First-principles data

4H-carborundum [P6_3mc], complex of C-site B and Si-site Mg, 4H polytype, charge -2, spin 1/2, on the quasi-cubic site of C and the quasi-cubic site of Si, about C3v symmetry, nucleus: C with 3 Si at 1.81 to 1.82 Å and 1 Mg at 2.07 Å, 3.43 Å from the atom with the most spin, mean of 3 alike / DD-PBE0 on HSE06 geometries / isotropic ¹³C hyperfine coupling a 11.2 MHz / axial ¹³C hyperfine coupling b (A∥ = a + 2b) 2.62 MHz / net spin on the atom (in its Voronoi cell) 0.025 electrons
carbon (C) [Fd-3m], complex of a substitutional As impurity and a substitutional Be impurity, charge 0, spin 1/2, about C3v symmetry, nucleus: C with 3 C at 1.51 to 1.54 Å and 1 Be at 1.62 Å, 2.49 Å from the atom with the most spin, mean of 3 alike / r2SCAN on HSE06 geometries (remark: in a test radical the isotropic part was over 25% off the all-electron value) / isotropic ¹³C hyperfine coupling a 37.6 MHz / axial ¹³C hyperfine coupling b (A∥ = a + 2b) 13.8 MHz